Simulation summary

rhombohedral Cr$_{3}$Ge$_{2}$O$_{7}$Cl$_{3}$ (R3m) by r2SCAN+U+rVV10 => bulk modulus K 47 GPa
tetragonal Ca$_{4}$Be$_{3}$SeO$_{4}$F$_{12}$ (P$\bar{4}$m2) by r2SCAN+rVV10 => bulk modulus K 85 GPa